First-principles data

* GaRhY in Pnma, orthorhombic, Zn_{Ga} center, site fraction 1/8: PBEsol electronic density of states near the Fermi level (within about 0.4 eV) 0.581 states/eV per atom